crystal; symmetry; method; result
trigonal CaLaIr; P3m1, no. 156; PET-MAD-S 1.6 (machine-learned potential); "G_Hill 10.12 GPa; VRH-averaged elastic modulus E 26.84 GPa; C11 56.14 GPa; C12 28.92 GPa; C13 14.16 GPa; C33 27.61 GPa"
monoclinic ordered In0.25Ga0.25Al0.5P0.75Sb0.25; Cm, no. 8; PET-OMat-S (machine-learned potential); "G_Hill 35.78 GPa; VRH-averaged elastic modulus E 90.43 GPa; highest zone-center phonon frequency of the computed cell 417.2 cm⁻¹; ΔE_mix vs. Cm In2Al2P3Sb and Cm Ga2Al2P3Sb -5.935 meV per atom; polycrystalline Poisson's ratio ν (Hill average) 0.264; H_V (empirical estimate) 5.402 GPa"
Rb2H2SSe; Pm; SevenNet-l3i5 (machine-learned potential); "G_Hill 4.44 GPa; VRH-averaged elastic modulus E 11.31 GPa; polycrystalline Poisson's ratio ν (Hill average) 0.275; longitudinal acoustic velocity (polycrystalline average) 2.290 km/s; transverse sound velocity v_t of the polycrystalline aggregate 1.276 km/s; Debye temperature (elastic) 137.9 K"
PdPtIn2; Fm-3m; MACE-MPA-0 (machine-learned potential); "G_Hill 16.35 GPa; VRH-averaged elastic modulus E 46.93 GPa; C11 124.0 GPa; C12 117.8 GPa; C44 40.72 GPa; polycrystalline Poisson's ratio ν (Hill average) 0.435"
tetragonal Hf4CB3; P4/mmm, no. 123; MACE-MPA-0 (machine-learned potential); "G_Hill 101.5 GPa; VRH-averaged elastic modulus E 259.6 GPa; C11 322.8 GPa; C12 180.0 GPa; C13 77.33 GPa; C33 439.8 GPa"
Cu2TeI6; R-3; rVV10; "G_Hill 8.39 GPa; VRH-averaged elastic modulus E 22.00 GPa; C11 41.60 GPa; C12 17.37 GPa; C13 10.60 GPa"
hexagonal ordered Cs0.5K0.5LaO2; P-6m2, no. 187; PET-OMat-S+D3(BJ) (machine-learned potential); "G_Hill 31.37 GPa; VRH-averaged elastic modulus E 81.49 GPa; C11 149.8 GPa; C12 54.97 GPa; C13 27.93 GPa; C33 103.7 GPa"
tetragonal CdAg6Al; P4/mmm, no. 123; PET-MAD-S 1.6 (machine-learned potential); "G_Hill 21.48 GPa; VRH-averaged elastic modulus E 59.24 GPa; C11 117.3 GPa; C12 52.03 GPa; C13 76.82 GPa; C33 89.15 GPa"